Computed values

1. rock-salt ZrAs: DFT (r2SCAN) magnetic moment 0.00 μB/atom
2. Ac2Ni2Hg (space group No. 65): r²SCAN+rVV10 magnetic moment 0.00 μB/atom
3. SrAu2O2 (space group No. 141): DFT (r2SCAN) magnetic moment 0.00 μB/atom
4. Sc4C2PI (space group No. 194): r²SCAN+rVV10 magnetic moment 0.00 μB/atom
5. hexagonal Y2O2S (space group P-3m1): hybrid DFT (HSE06) magnetic moment 0.00 μB/atom
6. Ni3GaSb (space group P-6m2): DFT (r2SCAN) magnetic moment 0.00 μB/atom
7. Ca2BiI (space group No. 12): r²SCAN+rVV10 magnetic moment 0.00 μB/atom
8. ReAl2 (space group No. 139): DFT (r2SCAN) magnetic moment 0.28 μB/atom
9. BaZn(CO3)2 (space group No. 148): DFT (r2SCAN) magnetic moment 0.00 μB/atom
10. HfNI (space group R-3m): r²SCAN+rVV10 magnetic moment 0.00 μB/atom
11. Lu3ScV4O16 (space group No. 115): DFT (r2SCAN) magnetic moment 0.00 μB/atom
12. CsKS3 (space group Cmc21): r²SCAN+rVV10 magnetic moment 0.00 μB/atom